DFT results

1. amorphous HfO2 bearing 6.7 fluorine atoms per square nanometer, surface Hf atom (bonded to 5 O and F, and to N of the adsorbate; 3.3 Å below the adsorbate-free surface's top heavy atom) beside intact adsorbed SiMe3(NMe2), θ = 0.84 nm⁻²: r2SCAN ΔSCF on r2SCAN+rVV10 geometries (remark: its lab check passed, but had no case like this; one small patch, and a learned potential made the glass; the surface is metastable, as it has a lower form; less sure for a transition metal in a compound) Hf 4f7/2 core-level shift with respect to the substrate line 0.65 eV, initial-state component of the Hf 4f7/2 binding energy shift with respect to the substrate line 0.63 eV, relaxation contribution to the Hf 4f7/2 chemical shift with respect to the substrate peak 0.02 eV